GGA-PBEsol predicts that ZnLa (Pm-3m) has a Debye temperature Θ_D from the average sound velocity of 226.7 K. GGA-PBEsol gives B2 ScCd a Debye temperature Θ_D from the average sound velocity of 290.6 K. r2SCAN meta-GGA gives NbTa2 (P-3m1) a Debye temperature Θ_D from the average sound velocity of 262.8 K. GGA-PBEsol predicts that VZrCSi (P4/mmm) has a Debye temperature Θ_D from the average sound velocity of 556.4 K. GGA-PBEsol gives Ag2CuIn (P-6m2) a Debye temperature Θ_D from the average sound velocity of 220.5 K. GGA-PBEsol gives NiCu2Hg (P4/mmm) a Debye temperature Θ_D from the average sound velocity of 309.5 K. r2SCAN meta-GGA predicts that TaWMo2 (Fm-3m) has a Debye temperature Θ_D from the average sound velocity of 381.2 K. GGA-PBEsol gives Al2BAs3 (P3m1) a Debye temperature Θ_D from the average sound velocity of 417.0 K. GGA-PBEsol predicts that Hf2CN (P4/mmm) has a Debye temperature Θ_D from the average sound velocity of 566.4 K. GGA-PBEsol gives NiPtAl (I4mm) a Debye temperature Θ_D from the average sound velocity of 353.9 K. GGA-PBEsol gives chalcopyrite AgAlTe2 a Debye temperature Θ_D from the average sound velocity of 194.1 K. GGA-PBEsol predicts that SnPbSe2 (P4/mmm) has a Debye temperature Θ_D from the average sound velocity of 222.4 K.